DFT results

CrB [Cmcm, orthorhombic] (strained +1.5% in shear between [001] and [100]) was studied in GGA-PBEsol, where its electronic DOS in a window of about ±0.2 eV centered on the Fermi energy equals 0.665 states/eV per atom, its mean carrier speed at the Fermi energy equals 3.414 10⁵ m/s, its strain energy Es equals 1.704 meV/atom and its stress in shear equals 4.471 GPa. Within HSE, Pt2AgIn4 [R-3m, rhombohedral] is found to have an enthalpy of formation of -0.45 eV/atom. Within AM05, Mg2Cu [Fm-3m, cubic] is found to have a calculated band-gap energy of 0.00 eV. When Mg2Cu (Fddd) is measured, the band gap is 0 eV (metallic, no gap). Cu2V2Se3S3 [Pm, monoclinic] ([001] axis strained uniaxially by -0.75%) was studied in rev-vdW-DF2, where its electronic DOS in a window of about ±0.2 eV centered on the Fermi energy equals 0.589 states/eV per atom, its strain energy Es equals 0.315 meV/atom and its uniaxial tensile stress (negative in compression) equals -0.770 GPa. Sc2AgLi [Cmcm, orthorhombic] was studied in r²SCAN, where its electronic DOS in a window of about ±0.2 eV centered on the Fermi energy equals 0.955 states/eV per atom. Within HSE, PbTiAs2O8 [C2/m, monoclinic] (under biaxial strain of +1.5% in the (010) plane) is found to have a unit-cell edge length a of 8.492 angstrom, a b of 5.425 angstrom, a cell parameter along the c axis of 7.613 angstrom, a crystal density of 5.050 g/cm^3, a mean NN distance of 1.776 angstrom and a d_min(O–first shell) of 1.660 angstrom. Mn2S3 [R-3c, rhombohedral] was studied in GGA-PBEsol, where its enthalpy of formation equals -0.68 eV/atom. SnGe3Se3Te [Pm, monoclinic] was studied in LDA (VWN), where its calculated band-gap energy equals 0.50 eV.